Simulation summary

With PBE0-D3(BJ), we obtain for the gas-phase reaction Ru(MeCp)(dmpd) + H2 → Ru(MeCp)H + Hdmpd (dmpd: 2,4-dimethylpentadienyl) a magnitude of the transition state's imaginary frequency of 1627 cm-1, a H-H distance in the transition state (breaking bond) of 1.029 Å, a Ru-C distance in the transition state (breaking bond) of 3.430 Å, a C-H distance in the transition state (forming bond) of 1.458 Å and a Ru-H distance in the transition state (forming bond) of 1.712 Å.
Calculations on an O atom (neighbours Ga at 1.93 Å (which has 5 O), Zn at 2.02 Å (5 O), In at 2.24 Å (6 O), In at 2.26 Å (6 O)) in amorphous In-Ga-Zn oxide (In:Ga:Zn = 4:2:3) (defect-free, quenched sample 2, 1 eV broadening, energy scale calibrated to ZnO's measured peak) with LAK with a full core hole on r2SCAN geometries (remark: such values missed their lab check; a learned potential made the glass) yield an onset of the O K-edge absorption (where the cross-section reaches 0.25 Mb) of 531.79 eV, a centroid of the O K-edge absorption (over 528 to 548 eV) of 538.61 eV, a peak energy of the O K-edge absorption (1st of 2 peaks) of 533.5 eV and a peak energy of the O K-edge absorption (2nd of 2 peaks) of 540.3 eV.
With PBE0-D3(BJ)/SMD//B3LYP-D4, we obtain for the aqueous cleavage of the B-O bond of [B(OH)3-OH]⁻ by H2O2 (keeping its O-O bond) (3 more waters included explicitly, 1 mol dm⁻³ etchant, proceeds dissociatively) (remark: this method missed its lab check) a Gibbs energy barrier at 25 °C (largest rise from the reactants or any minimum reached first) of 44.0 kJ/mol and a log10 of the Eyring rate per bond in s⁻¹ (25 °C, 1 mol/L of etchant) of 5.1.
With r2SCAN meta-GGA, we obtain for a Ga atom (bonded to 4 O; 3.21 Å from the defect) at an O vacancy holding one H (charge +1; as H on metal; the missing O was bonded to 2 In and 1 Ga; nearest metals Ga at 1.7 Å, In at 2.0 Å, In at 2.4 Å, Ga at 3.3 Å and Zn at 3.8 Å) in InGaZnO$_4$ in a low-density amorphous state at 4.75 g/cm³ (remark: such values missed their lab check; a learned potential made the glass) a quadrupole coupling C_Q of ⁷¹Ga of 12.2 MHz and a field-gradient asymmetry η of 0.45.